Computed values

[r²SCAN] La₈Ir₅Cu [I4̄]: shear modulus = 16.8 GPa, Young's modulus = 46.5 GPa, Poisson ratio = 0.38, density = 9.64 g/cm³, hydrostatic bulk modulus = 65.4 GPa, universal anisotropy index = 1.3
[r²SCAN] La₂RhPd₃Al₄ [P4̄m2]: unscreened plasma energy of free electrons = 4.00 eV, least unscreened plasma energy over polarisations = 2.69 eV, lowest plasmon = 12.81 eV, plasmonic quality −ε1/ε2 at 633 nm = 0.40, sunlight absorbed by an opaque piece = 36 %, daylight through a 10 nm film = 33 %
[r²SCAN] TaW [Cmmm]: bulk modulus = 256 GPa
[r2SCAN+rVV10 shifted to the HSE06 gap] Rb₂BaNpS₄ [P2/m]: theoretical onset above band gap = 0.27 eV, onset of direct absorption at 10 per μm = 3.09 eV, direct absorption at 589 nm = 0.00 per μm, efficiency of an ideal solar cell 0.5 μm thick by direct absorption = 9.8 %
[r2SCAN+rVV10] GdHIF [R3̄m]: electrons per atom (filled shells, Gd 5d) = 1.6, band centre from the valence band top (filled shells, Gd 5d) = -3.12 eV, electrons per atom (filled shells, Gd 4f) = 7.1, band centre from the valence band top (filled shells, Gd 4f) = -4.28 eV, electrons per atom (filled shells, H 1s) = 1.2, band centre from the valence band top (filled shells, H 1s) = -2.27 eV
[r2SCAN+rVV10] Ba₁₂As₅N₂ [C2/m]: mean Bader basin volume (Ba) = 35.4 Å³, mean Bader basin volume (As) = 50.6 Å³, mean Bader basin volume (N) = 21.6 Å³
[r2SCAN+rVV10] La₄SiPS₂ [P2/m]: states at the Fermi level per eV per atom of its element (La 5d) = 0.38, states at the Fermi level per eV per atom of its element (La 4f) = 0.056, states at the Fermi level per eV per atom of its element (Si 3p) = 0.16, states at the Fermi level per eV per atom of its element (P 3p) = 0.054, states at the Fermi level per eV per atom of its element (S 3p) = 0.045
[HSE] CrCoRuAl [F-43m]: theoretical band gap = 0.46 eV
[r2SCAN+rVV10] CsNbBr6 [C2/c]: electron mass (along b) = 2.7 m_e, electron mass (at 4° from c) = 3.3 m_e, electron mass (at 4° from the normal to the bc plane) = 4.4 m_e
[HSE] 2H-silver gallium oxide [P6₃/mmc]: theoretical least direct gap = 3.41 eV, theoretical band gap with spin-orbit coupling = 2.06 eV; vs expt.: AgGaO2 (β, cristobalite structure, Pna21): band gap = 2.18 eV; AgGaO2 (β, cristobalite type): band gap = 2.18 eV
[r²SCAN] Hf₂TiNi₂Pd₂As₄ [Pm]: theoretical band gap with spin-orbit coupling = 0.00 eV
[r²SCAN] LuAm₂TaO₆ [P2₁/c]: magnetic moment = 0.00 μB per atom
[r²SCAN] Rh₂MnPb [Fm3̄m] (remark: metallic, and in good metals electrons carry most of the heat): bulk over shear modulus = 3.26, longitudinal sound speed = 4.42 km/s, transverse sound speed = 2.06 km/s, mean sound speed = 2.32 km/s, Debye temperature = 274 K, minimum lattice thermal conductivity = 0.75 W/(m K)
[r²SCAN] MgPtZn [P6̄m2]: mean Bader basin volume (Mg) = 5.6 Å³, mean Bader basin volume (Pt) = 26.4 Å³, mean Bader basin volume (Zn) = 15.3 Å³
[r2SCAN+rVV10] Er5C2Br9 [P21/c]: nearest neighbours (C–C) = 1.44 Å, nearest neighbours (Er–C) = 2.17 Å, nearest neighbours (Er–Br) = 2.68 Å
[r²SCAN] RbK3P2O7 [C2221]: electron density of states mass = 0.57 m_e, effective density of conduction states at 300 K = 1.1e+19 per cm³, distance to the next conduction band = 0.46 eV, hole mass = 16 m_e, hole density of states mass = 12 m_e, effective density of valence states at 300 K = 9.8e+20 per cm³